Calculated properties

TiO(NO3)2 (space group Cmc21) by r²SCAN+rVV10 → formation energy -1.13 eV per atom
Au2S (space group Pn-3m), no spin by r²SCAN+rVV10 → formation energy -0.03 eV per atom
Na2Mg3Pb2 (space group P21/m) by r²SCAN → formation energy -0.20 eV per atom
Fe2SBr2 (space group C2/m) by r²SCAN+rVV10 → formation energy -0.59 eV per atom
Cu2GeO5 (space group R-3m) by r²SCAN → formation energy -0.87 eV per atom
Sr5As2S2 (space group Cmcm) by r²SCAN → formation energy -1.79 eV per atom
CaYNiF7 (space group Pca21) by r²SCAN+U → formation energy -3.71 eV per atom
Cr5O12 (space group R-3) by r²SCAN+U → formation energy -1.84 eV per atom; vs measured: Cr5O12 (Pbcn): formation enthalpy = -2935.1 kJ/mol, or -1.7894 eV/atom (298 K)
LiCd2AlTe4 (space group I-4) by HSE → formation energy -0.72 eV per atom
Ca3RuInP4 (space group C2/m) by r²SCAN → formation energy -1.02 eV per atom
CuAl2SbO6 (space group P-1) by r²SCAN+rVV10 → formation energy -2.29 eV per atom
AlSn2Bi (space group R-3m) by r²SCAN+rVV10 → formation energy 0.17 eV per atom
ScGa3N4 (space group Cm) by r²SCAN → formation energy -0.79 eV per atom
Ni2SiTe4 (space group P3m1) by r²SCAN+rVV10 → formation energy -0.09 eV per atom
NiCr3O6 (space group P-1) by r²SCAN+U → formation energy -2.03 eV per atom
Ga4VO8 (space group C2/m) by HSE → formation energy -2.11 eV per atom